First-principles data

Within r2SCAN, SrCu₄Ag (space group R3m, no. 160) (remark: doubtful) is found to have a formation energy referenced to the F4̄3m phases of SrAg₅ and SrCu₅ of 18.13 meV atom⁻¹.